Calculated properties

monoclinic gallium sesquioxide, O–H complex (Oᵢ–Hᵢ), charge +1, on the O site with 3 Ga at 1.84 to 1.94 Å, atom: Ga with 4 O at 1.81 to 1.95 Å, 2.2 Å from the defect by r2SCAN -> Bader charge of Ga (ground state) 1.92 e, change in the Bader charge of Ga (from the perfect crystal) 0.01 e
zinc-blende GaAs [F-43m], N on As's site, charge 0 by r2SCAN -> Bader charge of Ga (mean over 4 atoms 2.1 Å from the defect's centre) 0.87 e, Bader charge of As (mean over 11 atoms 3.9 Å from the defect's centre) -0.67 e, Bader charge of Ga (mean over 4 atoms 4.7 Å from the defect's centre) 0.66 e
wurtzite GaN [P63mc], As on N's site next to interstitial Ga, charge +3, atom: Ga with 3 N at 1.96 to 1.98 Å, 6 Ga at 2.45 to 2.62 Å and 1 As at 2.46 Å, part of the defect by r2SCAN -> Bader charge of Ga (ground state) 1.40 e, change in the Bader charge of Ga (from the perfect crystal) -0.21 e
indium gallium zinc oxide [P2/m], missing O atom (v(O)), Ga and Zn ordered in rows, charge +2, on the O site with 1 Ga at 1.94 Å and 3 In at 2.21 to 2.23 Å, atom: Ga with 4 O at 1.83 to 1.89 Å, 5.1 Å from the defect by r2SCAN -> Bader charge of Ga (ground state) 1.89 e, change in the Bader charge of Ga (from the perfect crystal) -0.04 e